Relaxed structures from a DFT study of Rh(cyclo[C(CHCH3)CHCHCHCH]) adsorbed on Rh(100)

They can include metastable forms and reference structures, such as a clean host or a free molecule. Learned potentials proposed many of the starting structures, and made any amorphous part.

A slab (C7H8Rh81), relaxed in rev-vdW-DF2 with the first 48 atoms held:
96
Lattice="10.7803 0 0 0 10.7803 0 0 0 25" pbc="T T F"
Rh 0 0 6
Rh 2.695 0 6
Rh 5.39 0 6
Rh 8.085 0 6
Rh 0 2.695 6
Rh 2.695 2.695 6
Rh 5.39 2.695 6
Rh 8.085 2.695 6
Rh 0 5.39 6
Rh 2.695 5.39 6
Rh 5.39 5.39 6
Rh 8.085 5.39 6
Rh 0 8.085 6
Rh 2.695 8.085 6
Rh 5.39 8.085 6
Rh 8.085 8.085 6
Rh 1.347 1.347 7.906
Rh 4.043 1.347 7.906
Rh 6.738 1.347 7.906
Rh 9.433 1.347 7.906
Rh 1.347 4.043 7.906
Rh 4.043 4.043 7.906
Rh 6.738 4.043 7.906
Rh 9.433 4.043 7.906
Rh 1.347 6.738 7.906
Rh 4.043 6.738 7.906
Rh 6.738 6.738 7.906
Rh 9.433 6.738 7.906
Rh 1.347 9.433 7.906
Rh 4.043 9.433 7.906
Rh 6.738 9.433 7.906
Rh 9.433 9.433 7.906
Rh 0 0 9.811
Rh 2.695 0 9.811
Rh 5.39 0 9.811
Rh 8.085 0 9.811
Rh 0 2.695 9.811
Rh 2.695 2.695 9.811
Rh 5.39 2.695 9.811
Rh 8.085 2.695 9.811
Rh 0 5.39 9.811
Rh 2.695 5.39 9.811
Rh 5.39 5.39 9.811
Rh 8.085 5.39 9.811
Rh 0 8.085 9.811
Rh 2.695 8.085 9.811
Rh 5.39 8.085 9.811
Rh 8.085 8.085 9.811
Rh 4.042 1.342 11.733
Rh 6.739 1.339 11.736
Rh 1.346 1.359 11.725
Rh 9.424 1.357 11.736
Rh 4.054 4.04 11.747
Rh 6.742 4.037 11.729
Rh 9.439 4.045 11.742
Rh 1.362 4.055 11.74
Rh 1.345 6.749 11.726
Rh 4.042 6.742 11.745
Rh 9.433 6.736 11.734
Rh 4.032 9.432 11.726
Rh 6.728 9.418 11.737
Rh 9.42 9.433 11.724
Rh 1.327 9.452 11.695
Rh 6.737 6.725 11.752
Rh 2.678 0.006 13.546
Rh 10.777 0.003 13.549
Rh 0.027 2.694 13.548
Rh 10.77 8.103 13.546
Rh 5.38 10.75 13.549
Rh 8.086 10.755 13.546
Rh 2.692 2.698 13.555
Rh 5.404 2.668 13.602
Rh 0.028 5.402 13.552
Rh 2.687 5.42 13.598
Rh 8.097 5.382 13.615
Rh 2.624 8.147 13.585
Rh 5.37 8.1 13.605
Rh 8.082 8.088 13.553
Rh 8.117 2.655 13.656
Rh 5.464 5.289 13.682
Rh 4.104 6.711 15.236
C 5.889 3.168 15.617
C 7.468 4.973 15.625
C 7.251 2.62 15.669
C 8.193 3.704 15.669
C 6.013 4.652 15.716
H 9.222 3.628 16.021
H 7.461 1.625 16.066
H 5.085 2.659 16.159
H 7.85 5.855 16.151
C 5.109 5.472 16.546
H 3.418 4.102 16.729
H 5.666 6.232 17.127
C 4.025 4.776 17.352
H 3.345 5.503 17.821
H 4.468 4.175 18.169

A slab (C7H8Rh81), relaxed in rev-vdW-DF2 with the first 48 atoms held:
96
Lattice="10.7803 0 0 0 10.7803 0 0 0 25" pbc="T T F"
Rh 0 0 6
Rh 2.695 0 6
Rh 5.39 0 6
Rh 8.085 0 6
Rh 0 2.695 6
Rh 2.695 2.695 6
Rh 5.39 2.695 6
Rh 8.085 2.695 6
Rh 0 5.39 6
Rh 2.695 5.39 6
Rh 5.39 5.39 6
Rh 8.085 5.39 6
Rh 0 8.085 6
Rh 2.695 8.085 6
Rh 5.39 8.085 6
Rh 8.085 8.085 6
Rh 1.347 1.347 7.906
Rh 4.043 1.347 7.906
Rh 6.738 1.347 7.906
Rh 9.433 1.347 7.906
Rh 1.347 4.043 7.906
Rh 4.043 4.043 7.906
Rh 6.738 4.043 7.906
Rh 9.433 4.043 7.906
Rh 1.347 6.738 7.906
Rh 4.043 6.738 7.906
Rh 6.738 6.738 7.906
Rh 9.433 6.738 7.906
Rh 1.347 9.433 7.906
Rh 4.043 9.433 7.906
Rh 6.738 9.433 7.906
Rh 9.433 9.433 7.906
Rh 0 0 9.811
Rh 2.695 0 9.811
Rh 5.39 0 9.811
Rh 8.085 0 9.811
Rh 0 2.695 9.811
Rh 2.695 2.695 9.811
Rh 5.39 2.695 9.811
Rh 8.085 2.695 9.811
Rh 0 5.39 9.811
Rh 2.695 5.39 9.811
Rh 5.39 5.39 9.811
Rh 8.085 5.39 9.811
Rh 0 8.085 9.811
Rh 2.695 8.085 9.811
Rh 5.39 8.085 9.811
Rh 8.085 8.085 9.811
Rh 1.342 1.348 11.733
Rh 4.04 1.337 11.747
Rh 6.742 1.349 11.745
Rh 9.431 1.358 11.726
Rh 1.359 4.045 11.725
Rh 4.055 4.029 11.74
Rh 6.749 4.045 11.726
Rh 9.452 4.063 11.695
Rh 1.357 6.746 11.736
Rh 4.045 6.732 11.742
Rh 6.735 6.737 11.735
Rh 9.433 6.75 11.724
Rh 1.339 9.431 11.736
Rh 4.037 9.428 11.728
Rh 9.418 9.443 11.737
Rh 6.725 9.433 11.752
Rh 10.75 0.01 13.549
Rh 0.006 2.712 13.546
Rh 0.003 5.394 13.549
Rh 2.694 5.364 13.548
Rh 8.102 5.4 13.546
Rh 10.755 8.085 13.546
Rh 8.1 0.02 13.605
Rh 2.698 2.698 13.554
Rh 5.42 2.703 13.598
Rh 8.146 2.766 13.585
Rh 5.401 5.363 13.552
Rh 5.381 8.074 13.616
Rh 8.088 8.089 13.553
Rh 2.667 10.766 13.601
Rh 2.655 8.054 13.655
Rh 5.289 10.707 13.681
Rh 6.712 1.286 15.236
C 4.973 8.705 15.626
C 3.162 10.278 15.616
C 3.708 7.976 15.671
C 2.619 8.914 15.669
C 4.648 10.16 15.715
H 3.635 6.947 16.021
H 1.626 8.7 16.067
H 2.651 0.3 16.157
H 5.857 8.328 16.152
C 5.462 0.29 16.543
H 4.095 1.985 16.695
H 6.218 10.518 17.135
C 4.759 1.382 17.333
H 5.482 2.064 17.805
H 4.147 0.947 18.145

A slab (C7H8Rh81), relaxed in rev-vdW-DF2 with the first 48 atoms held:
96
Lattice="10.7803 0 0 0 10.7803 0 0 0 25" pbc="T T F"
Rh 0 0 6
Rh 2.695 0 6
Rh 5.39 0 6
Rh 8.085 0 6
Rh 0 2.695 6
Rh 2.695 2.695 6
Rh 5.39 2.695 6
Rh 8.085 2.695 6
Rh 0 5.39 6
Rh 2.695 5.39 6
Rh 5.39 5.39 6
Rh 8.085 5.39 6
Rh 0 8.085 6
Rh 2.695 8.085 6
Rh 5.39 8.085 6
Rh 8.085 8.085 6
Rh 1.347 1.347 7.906
Rh 4.043 1.347 7.906
Rh 6.738 1.347 7.906
Rh 9.433 1.347 7.906
Rh 1.347 4.043 7.906
Rh 4.043 4.043 7.906
Rh 6.738 4.043 7.906
Rh 9.433 4.043 7.906
Rh 1.347 6.738 7.906
Rh 4.043 6.738 7.906
Rh 6.738 6.738 7.906
Rh 9.433 6.738 7.906
Rh 1.347 9.433 7.906
Rh 4.043 9.433 7.906
Rh 6.738 9.433 7.906
Rh 9.433 9.433 7.906
Rh 0 0 9.811
Rh 2.695 0 9.811
Rh 5.39 0 9.811
Rh 8.085 0 9.811
Rh 0 2.695 9.811
Rh 2.695 2.695 9.811
Rh 5.39 2.695 9.811
Rh 8.085 2.695 9.811
Rh 0 5.39 9.811
Rh 2.695 5.39 9.811
Rh 5.39 5.39 9.811
Rh 8.085 5.39 9.811
Rh 0 8.085 9.811
Rh 2.695 8.085 9.811
Rh 5.39 8.085 9.811
Rh 8.085 8.085 9.811
Rh 4.043 1.344 11.713
Rh 1.357 1.352 11.712
Rh 6.728 1.352 11.712
Rh 9.432 1.361 11.732
Rh 4.043 4.045 11.725
Rh 1.345 4.059 11.742
Rh 6.74 4.058 11.742
Rh 4.043 6.74 11.724
Rh 9.433 6.722 11.747
Rh 1.354 9.437 11.725
Rh 4.043 9.434 11.721
Rh 6.732 9.437 11.726
Rh 9.433 9.446 11.725
Rh 9.433 4.054 11.791
Rh 1.337 6.729 11.751
Rh 6.749 6.728 11.751
Rh 0.011 0.02 13.537
Rh 2.699 0 13.55
Rh 5.386 -0.001 13.55
Rh 8.074 0.02 13.537
Rh 2.71 2.691 13.545
Rh 5.374 2.691 13.545
Rh 2.71 8.096 13.547
Rh 5.376 8.096 13.548
Rh 0.103 2.65 13.58
Rh 7.982 2.65 13.581
Rh 2.719 5.396 13.556
Rh 5.368 5.396 13.557
Rh 8.098 8.11 13.571
Rh 10.767 8.111 13.569
Rh 0.074 5.458 13.759
Rh 8.015 5.46 13.765
Rh 9.429 3.787 15.201
C 8.687 7.801 15.57
C 10.169 7.815 15.566
C 8.255 6.404 15.767
C 10.634 6.428 15.758
H 8.137 8.617 16.058
H 10.705 8.644 16.05
C 9.456 5.646 16.201
H 7.292 6.206 16.248
H 0.831 6.262 16.221
C 9.447 4.569 17.147
H 0.808 4.263 17.367
H 8.478 4.349 17.616
C 10.657 4.153 17.939
H 10.572 3.103 18.254
H 10.751 4.762 18.857

A slab (C7H8Rh81), relaxed in rev-vdW-DF2 with the first 48 atoms held:
96
Lattice="10.7803 0 0 0 10.7803 0 0 0 25" pbc="T T F"
Rh 0 0 6
Rh 2.695 0 6
Rh 5.39 0 6
Rh 8.085 0 6
Rh 0 2.695 6
Rh 2.695 2.695 6
Rh 5.39 2.695 6
Rh 8.085 2.695 6
Rh 0 5.39 6
Rh 2.695 5.39 6
Rh 5.39 5.39 6
Rh 8.085 5.39 6
Rh 0 8.085 6
Rh 2.695 8.085 6
Rh 5.39 8.085 6
Rh 8.085 8.085 6
Rh 1.347 1.347 7.906
Rh 4.043 1.347 7.906
Rh 6.738 1.347 7.906
Rh 9.433 1.347 7.906
Rh 1.347 4.043 7.906
Rh 4.043 4.043 7.906
Rh 6.738 4.043 7.906
Rh 9.433 4.043 7.906
Rh 1.347 6.738 7.906
Rh 4.043 6.738 7.906
Rh 6.738 6.738 7.906
Rh 9.433 6.738 7.906
Rh 1.347 9.433 7.906
Rh 4.043 9.433 7.906
Rh 6.738 9.433 7.906
Rh 9.433 9.433 7.906
Rh 0 0 9.811
Rh 2.695 0 9.811
Rh 5.39 0 9.811
Rh 8.085 0 9.811
Rh 0 2.695 9.811
Rh 2.695 2.695 9.811
Rh 5.39 2.695 9.811
Rh 8.085 2.695 9.811
Rh 0 5.39 9.811
Rh 2.695 5.39 9.811
Rh 5.39 5.39 9.811
Rh 8.085 5.39 9.811
Rh 0 8.085 9.811
Rh 2.695 8.085 9.811
Rh 5.39 8.085 9.811
Rh 8.085 8.085 9.811
Rh 1.348 1.349 11.721
Rh 4.037 1.352 11.726
Rh 6.737 1.361 11.725
Rh 9.439 1.352 11.725
Rh 1.348 4.039 11.713
Rh 4.033 4.047 11.712
Rh 9.442 4.047 11.712
Rh 6.737 4.056 11.732
Rh 1.348 6.74 11.726
Rh 4.045 6.753 11.742
Rh 9.431 6.754 11.742
Rh 1.348 9.435 11.724
Rh 6.737 9.417 11.747
Rh 6.738 6.749 11.791
Rh 4.054 9.423 11.752
Rh 9.422 9.424 11.75
Rh 0.015 0.011 13.547
Rh 2.681 0.011 13.548
Rh 0.004 2.695 13.55
Rh 2.691 2.695 13.55
Rh 5.379 2.715 13.538
Rh 8.096 2.715 13.537
Rh 0.014 5.386 13.545
Rh 2.679 5.386 13.545
Rh 5.403 0.025 13.571
Rh 8.072 0.026 13.569
Rh 5.288 5.346 13.581
Rh 8.187 5.346 13.58
Rh 0.023 8.091 13.556
Rh 2.673 8.091 13.557
Rh 5.32 8.155 13.766
Rh 8.159 8.153 13.759
Rh 6.735 6.484 15.203
C 5.99 10.496 15.57
C 7.473 10.514 15.566
C 5.562 9.099 15.768
C 7.941 9.128 15.757
H 8.007 0.564 16.049
H 5.439 0.531 16.058
C 6.765 8.344 16.201
H 8.919 8.964 16.219
H 4.599 8.899 16.25
C 6.76 7.268 17.149
H 8.903 6.966 17.363
H 5.793 7.048 17.622
C 7.973 6.858 17.939
H 7.891 5.81 18.261
H 8.069 7.474 18.852
